1. beta-LiSn (I41/amd), r2SCAN structure: r2SCAN + spin-orbit coupling + Boltzmann transport with a constant mean free path (remark: not checked against measurements) orbital contribution to the transverse MR ratio (3-axis avg., B·λ = 100 T·nm) 3.7 %, orbital contribution to the transverse MR ratio (3-axis avg., B·λ = 1000 T·nm) 91 %, longitudinal orbital MR ratio [ρ(B) − ρ(0)]/ρ(0) at Bℓ = 100 T nm, three-axis mean 2.0 %, longitudinal orbital MR ratio [ρ(B) − ρ(0)]/ρ(0) at Bℓ = 1000 T nm, three-axis mean 33 %
2. L21 ScPt2In, cell and coordinates from the r²SCAN meta-GGA: r2SCAN + Boltzmann transport with a constant mean free path (remark: not checked against measurements; the lattice has imaginary phonons at 295 K in one or more functionals) orbital contribution to the transverse MR ratio (3-axis avg., B·λ = 100 T·nm) 1.2 %, orbital contribution to the transverse MR ratio (3-axis avg., B·λ = 1000 T·nm) 32 %, longitudinal orbital MR ratio [ρ(B) − ρ(0)]/ρ(0) at Bℓ = 100 T nm, three-axis mean 0.38 %, longitudinal orbital MR ratio [ρ(B) − ρ(0)]/ρ(0) at Bℓ = 1000 T nm, three-axis mean 8.9 %
3. CsAuCl3 (Pm-3m), r2SCAN structure: PBEsol + Boltzmann transport with a constant mean free path (remark: not checked against measurements; without dispersion, so weakly bound layers or chains may lie too far apart) orbital contribution to the transverse MR ratio (3-axis avg., B·λ = 100 T·nm) 0.51 %, orbital contribution to the transverse MR ratio (3-axis avg., B·λ = 1000 T·nm) 22 %, longitudinal orbital MR ratio [ρ(B) − ρ(0)]/ρ(0) at Bℓ = 100 T nm, three-axis mean 0.17 %, longitudinal orbital MR ratio [ρ(B) − ρ(0)]/ρ(0) at Bℓ = 1000 T nm, three-axis mean 2.7 %
4. Pd5HgAs (P4/mmm), r2SCAN structure: HSE06 + Boltzmann transport with a constant mean free path (remark: not checked against measurements) orbital contribution to the transverse MR ratio (3-axis avg., B·λ = 100 T·nm) 1.9 %, orbital contribution to the transverse MR ratio (3-axis avg., B·λ = 1000 T·nm) 42 %, longitudinal orbital MR ratio [ρ(B) − ρ(0)]/ρ(0) at Bℓ = 100 T nm, three-axis mean 0.71 %, longitudinal orbital MR ratio [ρ(B) − ρ(0)]/ρ(0) at Bℓ = 1000 T nm, three-axis mean 15 %
5. BaIr2P2 (I4/mmm), r2SCAN structure: PBEsol + Boltzmann transport with a constant mean free path (remark: not checked against measurements) orbital contribution to the transverse MR ratio (3-axis avg., B·λ = 100 T·nm) 0.77 %, orbital contribution to the transverse MR ratio (3-axis avg., B·λ = 1000 T·nm) 25 %, longitudinal orbital MR ratio [ρ(B) − ρ(0)]/ρ(0) at Bℓ = 100 T nm, three-axis mean 0.31 %, longitudinal orbital MR ratio [ρ(B) − ρ(0)]/ρ(0) at Bℓ = 1000 T nm, three-axis mean 12 %
6. Hf3Au2Al intermetallic (Fd-3m), cell and coordinates from the r²SCAN meta-GGA: PBEsol + Boltzmann transport with a constant mean free path (remark: not checked against measurements) orbital contribution to the transverse MR ratio (3-axis avg., B·λ = 100 T·nm) 6.3 %, orbital contribution to the transverse MR ratio (3-axis avg., B·λ = 1000 T·nm) 120 %, longitudinal orbital MR ratio [ρ(B) − ρ(0)]/ρ(0) at Bℓ = 100 T nm, three-axis mean 3.2 %, longitudinal orbital MR ratio [ρ(B) − ρ(0)]/ρ(0) at Bℓ = 1000 T nm, three-axis mean 32 %
7. yttrium iridium silicide YIrSi3 (I4mm), cell and coordinates from the r²SCAN meta-GGA: r2SCAN + Boltzmann transport with a constant mean free path (remark: not checked against measurements) orbital contribution to the transverse MR ratio (3-axis avg., B·λ = 100 T·nm) 0.89 %, orbital contribution to the transverse MR ratio (3-axis avg., B·λ = 1000 T·nm) 29 %, longitudinal orbital MR ratio [ρ(B) − ρ(0)]/ρ(0) at Bℓ = 100 T nm, three-axis mean 0.29 %, longitudinal orbital MR ratio [ρ(B) − ρ(0)]/ρ(0) at Bℓ = 1000 T nm, three-axis mean 9.6 %
8. Li3Zn2Sn4 intermetallic (P63/mmc), cell and coordinates from the r²SCAN meta-GGA: PBEsol + Boltzmann transport with a constant mean free path (remark: not checked against measurements) orbital contribution to the transverse MR ratio (3-axis avg., B·λ = 100 T·nm) 3.8 %, orbital contribution to the transverse MR ratio (3-axis avg., B·λ = 1000 T·nm) 65 %, longitudinal orbital MR ratio [ρ(B) − ρ(0)]/ρ(0) at Bℓ = 100 T nm, three-axis mean 1.3 %, longitudinal orbital MR ratio [ρ(B) − ρ(0)]/ρ(0) at Bℓ = 1000 T nm, three-axis mean 13 %
9. LaPd2Ga2 intermetallic (P4/nmm), cell and coordinates from the r²SCAN meta-GGA: r2SCAN + spin-orbit coupling + Boltzmann transport with a constant mean free path (remark: not checked against measurements; a lower, magnetic state may exist) orbital contribution to the transverse MR ratio (3-axis avg., B·λ = 100 T·nm) 3.4 %, orbital contribution to the transverse MR ratio (3-axis avg., B·λ = 1000 T·nm) 78 %, longitudinal orbital MR ratio [ρ(B) − ρ(0)]/ρ(0) at Bℓ = 100 T nm, three-axis mean 1.2 %, longitudinal orbital MR ratio [ρ(B) − ρ(0)]/ρ(0) at Bℓ = 1000 T nm, three-axis mean 20 %
10. BaPdSn3 (I4mm), r2SCAN structure: LAK + Boltzmann transport with a constant mean free path (remark: not checked against measurements) orbital contribution to the transverse MR ratio (3-axis avg., B·λ = 100 T·nm) 2.1 %, orbital contribution to the transverse MR ratio (3-axis avg., B·λ = 1000 T·nm) 51 %, longitudinal orbital MR ratio [ρ(B) − ρ(0)]/ρ(0) at Bℓ = 100 T nm, three-axis mean 1.3 %, longitudinal orbital MR ratio [ρ(B) − ρ(0)]/ρ(0) at Bℓ = 1000 T nm, three-axis mean 21 %
11. Zr5Pt3 intermetallic (P63/mcm), cell and coordinates from the r²SCAN meta-GGA: LAK + Boltzmann transport with a constant mean free path (remark: not checked against measurements) orbital contribution to the transverse MR ratio (3-axis avg., B·λ = 100 T·nm) 4.1 %, orbital contribution to the transverse MR ratio (3-axis avg., B·λ = 1000 T·nm) 75 %, longitudinal orbital MR ratio [ρ(B) − ρ(0)]/ρ(0) at Bℓ = 100 T nm, three-axis mean 1.9 %, longitudinal orbital MR ratio [ρ(B) − ρ(0)]/ρ(0) at Bℓ = 1000 T nm, three-axis mean 20 %
12. LiGe (I41/amd), r2SCAN structure: r2SCAN + spin-orbit coupling + Boltzmann transport with a constant mean free path (remark: not checked against measurements) orbital contribution to the transverse MR ratio (3-axis avg., B·λ = 100 T·nm) 3.1 %, orbital contribution to the transverse MR ratio (3-axis avg., B·λ = 1000 T·nm) 78 %, longitudinal orbital MR ratio [ρ(B) − ρ(0)]/ρ(0) at Bℓ = 100 T nm, three-axis mean 1.6 %, longitudinal orbital MR ratio [ρ(B) − ρ(0)]/ρ(0) at Bℓ = 1000 T nm, three-axis mean 30 %
13. β-W-type Nb3In, cell and coordinates from the r²SCAN meta-GGA: HSE06 + Boltzmann transport with a constant mean free path (remark: not checked against measurements; the lattice has imaginary phonons at 295 K in one or more functionals) orbital contribution to the transverse MR ratio (3-axis avg., B·λ = 100 T·nm) 2.2 %, orbital contribution to the transverse MR ratio (3-axis avg., B·λ = 1000 T·nm) 57 %, longitudinal orbital MR ratio [ρ(B) − ρ(0)]/ρ(0) at Bℓ = 100 T nm, three-axis mean 0.77 %, longitudinal orbital MR ratio [ρ(B) − ρ(0)]/ρ(0) at Bℓ = 1000 T nm, three-axis mean 8.3 %
14. A15 Mo3Sn (Pm-3n), r2SCAN structure: HSE06 + Boltzmann transport with a constant mean free path (remark: not checked against measurements) orbital contribution to the transverse MR ratio (3-axis avg., B·λ = 100 T·nm) 1.3 %, orbital contribution to the transverse MR ratio (3-axis avg., B·λ = 1000 T·nm) 29 %, longitudinal orbital MR ratio [ρ(B) − ρ(0)]/ρ(0) at Bℓ = 100 T nm, three-axis mean 0.24 %, longitudinal orbital MR ratio [ρ(B) − ρ(0)]/ρ(0) at Bℓ = 1000 T nm, three-axis mean 3.2 %
15. AuTe2Cl (Cmcm), r2SCAN structure, axes a < c < b: r2SCAN + spin-orbit coupling + Boltzmann transport with a constant mean free path (remark: not checked against measurements; without dispersion, so weakly bound layers or chains may lie too far apart; its Fermi surface is small, so slight doping could change this greatly) orbital contribution to the transverse MR ratio (3-axis avg., B·λ = 100 T·nm) 2.8 %, orbital contribution to the transverse MR ratio (3-axis avg., B·λ = 1000 T·nm) 160 %, longitudinal orbital MR ratio [ρ(B) − ρ(0)]/ρ(0) at Bℓ = 100 T nm, three-axis mean 1.7 %, longitudinal orbital MR ratio [ρ(B) − ρ(0)]/ρ(0) at Bℓ = 1000 T nm, three-axis mean 46 %
16. lithium calcium germanide LiCaGe2 (Pnma), geometry optimized at the r²SCAN level, axis convention b < a < c: PBEsol + Boltzmann transport with a constant mean free path (remark: not checked against measurements) orbital contribution to the transverse MR ratio (3-axis avg., B·λ = 100 T·nm) 0.64 %, orbital contribution to the transverse MR ratio (3-axis avg., B·λ = 1000 T·nm) 22 %, longitudinal orbital MR ratio [ρ(B) − ρ(0)]/ρ(0) at Bℓ = 100 T nm, three-axis mean 0.23 %, longitudinal orbital MR ratio [ρ(B) − ρ(0)]/ρ(0) at Bℓ = 1000 T nm, three-axis mean 6.5 %
17. NaAg2 intermetallic (Fd-3m), cell and coordinates from the r²SCAN meta-GGA: HSE06 + Boltzmann transport with a constant mean free path (remark: not checked against measurements) orbital contribution to the transverse MR ratio (3-axis avg., B·λ = 100 T·nm) 1.1 %, orbital contribution to the transverse MR ratio (3-axis avg., B·λ = 1000 T·nm) 35 %, longitudinal orbital MR ratio [ρ(B) − ρ(0)]/ρ(0) at Bℓ = 100 T nm, three-axis mean 0.41 %, longitudinal orbital MR ratio [ρ(B) − ρ(0)]/ρ(0) at Bℓ = 1000 T nm, three-axis mean 22 %
18. zirconium telluride Zr5Te4 (I4/m), cell and coordinates from the r²SCAN meta-GGA: PBEsol + Boltzmann transport with a constant mean free path (remark: not checked against measurements) orbital contribution to the transverse MR ratio (3-axis avg., B·λ = 100 T·nm) 2.6 %, orbital contribution to the transverse MR ratio (3-axis avg., B·λ = 1000 T·nm) 70 %, longitudinal orbital MR ratio [ρ(B) − ρ(0)]/ρ(0) at Bℓ = 100 T nm, three-axis mean 1.4 %, longitudinal orbital MR ratio [ρ(B) − ρ(0)]/ρ(0) at Bℓ = 1000 T nm, three-axis mean 34 %
19. molybdenum aluminum carbide Mo3Al2C (P4132), cell and coordinates from the r²SCAN meta-GGA: r2SCAN + Boltzmann transport with a constant mean free path (remark: not checked against measurements) orbital contribution to the transverse MR ratio (3-axis avg., B·λ = 100 T·nm) 4.1 %, orbital contribution to the transverse MR ratio (3-axis avg., B·λ = 1000 T·nm) 100 %, longitudinal orbital MR ratio [ρ(B) − ρ(0)]/ρ(0) at Bℓ = 100 T nm, three-axis mean 1.9 %, longitudinal orbital MR ratio [ρ(B) − ρ(0)]/ρ(0) at Bℓ = 1000 T nm, three-axis mean 27 %
20. Ti3Pd5 (P4/mmm), r2SCAN structure: r2SCAN + Boltzmann transport with a constant mean free path (remark: not checked against measurements; the lattice has imaginary phonons at 295 K in one or more functionals) orbital contribution to the transverse MR ratio (3-axis avg., B·λ = 100 T·nm) 2.2 %, orbital contribution to the transverse MR ratio (3-axis avg., B·λ = 1000 T·nm) 54 %, longitudinal orbital MR ratio [ρ(B) − ρ(0)]/ρ(0) at Bℓ = 100 T nm, three-axis mean 0.78 %, longitudinal orbital MR ratio [ρ(B) − ρ(0)]/ρ(0) at Bℓ = 1000 T nm, three-axis mean 11 %
21. KHg (P-1), r2SCAN structure, axes a < b < c: HSE06 + Boltzmann transport with a constant mean free path (remark: not checked against measurements) orbital contribution to the transverse MR ratio (3-axis avg., B·λ = 100 T·nm) 3.3 %, orbital contribution to the transverse MR ratio (3-axis avg., B·λ = 1000 T·nm) 59 %, longitudinal orbital MR ratio [ρ(B) − ρ(0)]/ρ(0) at Bℓ = 100 T nm, three-axis mean 1.7 %, longitudinal orbital MR ratio [ρ(B) − ρ(0)]/ρ(0) at Bℓ = 1000 T nm, three-axis mean 25 %
22. Nb5Cu4Si4 (I4/m), r2SCAN structure: r2SCAN + Boltzmann transport with a constant mean free path (remark: not checked against measurements) orbital contribution to the transverse MR ratio (3-axis avg., B·λ = 100 T·nm) 2.7 %, orbital contribution to the transverse MR ratio (3-axis avg., B·λ = 1000 T·nm) 60 %, longitudinal orbital MR ratio [ρ(B) − ρ(0)]/ρ(0) at Bℓ = 100 T nm, three-axis mean 1.3 %, longitudinal orbital MR ratio [ρ(B) − ρ(0)]/ρ(0) at Bℓ = 1000 T nm, three-axis mean 28 %
23. silver bismuth oxide AgBiO3 (R-3), cell and coordinates from the r²SCAN meta-GGA: HSE06 + Boltzmann transport with a constant mean free path (remark: not checked against measurements; its Fermi surface is small, so slight doping could change this greatly; this method found a gap on its coarse mesh, which may be false) orbital contribution to the transverse MR ratio (3-axis avg., B·λ = 100 T·nm) 1.8 %, orbital contribution to the transverse MR ratio (3-axis avg., B·λ = 1000 T·nm) 110 %, longitudinal orbital MR ratio [ρ(B) − ρ(0)]/ρ(0) at Bℓ = 100 T nm, three-axis mean 0.21 %, longitudinal orbital MR ratio [ρ(B) − ρ(0)]/ρ(0) at Bℓ = 1000 T nm, three-axis mean 5.5 %
24. beta′-AgZn (Pm-3m), cell and coordinates from the r²SCAN meta-GGA: PBEsol + Boltzmann transport with a constant mean free path (remark: not checked against measurements) orbital contribution to the transverse MR ratio (3-axis avg., B·λ = 100 T·nm) 0.62 %, orbital contribution to the transverse MR ratio (3-axis avg., B·λ = 1000 T·nm) 16 %, longitudinal orbital MR ratio [ρ(B) − ρ(0)]/ρ(0) at Bℓ = 100 T nm, three-axis mean 0.16 %, longitudinal orbital MR ratio [ρ(B) − ρ(0)]/ρ(0) at Bℓ = 1000 T nm, three-axis mean 6.2 %